Cu$_{2}$MgSnTe$_{4}$ [I$\bar{4}$2m, no. 121], temperature: 300, carriers: electrons, doping: 19 by r2SCAN meta-GGA -> mobility of electrons at 300 K by AMSET along the second-best axis 728 cm²/(V s), share of polar phonons in the pure crystal's scattering of electrons at 300 K 90 %, rate at which polar phonons scatter electrons in the pure crystal at 300 K 9.4 per ps, mobility with 10¹⁹ electrons per cm³ at 300 K by AMSET 290 cm²/(V s), conductivity with 10¹⁹ electrons per cm³ at 300 K by AMSET 465 S/cm, peak power factor with electrons at 300 K by AMSET along the best axis 17.7 μW/(cm K²)
BaCaGa$_{4}$O$_{8}$ [Imm2, no. 44], temperature: 300, carriers: electrons, doping: 19 by r2SCAN meta-GGA -> mobility of electrons at 300 K by AMSET along the second-best axis 37 cm²/(V s), share of polar phonons in the pure crystal's scattering of electrons at 300 K 96 %, rate at which polar phonons scatter electrons in the pure crystal at 300 K 124.7 per ps, mobility with 10¹⁹ electrons per cm³ at 300 K by AMSET 63 cm²/(V s), conductivity with 10¹⁹ electrons per cm³ at 300 K by AMSET 100 S/cm, peak power factor with electrons at 300 K by AMSET along the best axis 3.3 μW/(cm K²)
Ag2InAlO4 [P-3m1], temperature: 300, carriers: electrons, doping: 19 by r2SCAN meta-GGA -> mobility of electrons at 300 K by AMSET along the second-best axis 136 cm²/(V s), share of polar phonons in the pure crystal's scattering of electrons at 300 K 88 %, rate at which polar phonons scatter electrons in the pure crystal at 300 K 24.0 per ps, mobility with 10¹⁹ electrons per cm³ at 300 K by AMSET 94 cm²/(V s), conductivity with 10¹⁹ electrons per cm³ at 300 K by AMSET 150 S/cm, peak power factor with electrons at 300 K by AMSET along the best axis 5.9 μW/(cm K²)
ordered BeTe$_{0.75}$Se$_{0.25}$ [P$\bar{4}$3m, no. 215], temperature: 300, carriers: electrons, doping: 19 by r2SCAN meta-GGA -> mobility of electrons at 300 K by AMSET along the second-best axis 384 cm²/(V s), share of polar phonons in the pure crystal's scattering of electrons at 300 K 80 %, rate at which polar phonons scatter electrons in the pure crystal at 300 K 8.4 per ps, mobility with 10¹⁹ electrons per cm³ at 300 K by AMSET 98 cm²/(V s), conductivity with 10¹⁹ electrons per cm³ at 300 K by AMSET 158 S/cm, peak power factor with electrons at 300 K by AMSET along the best axis 13.5 μW/(cm K²)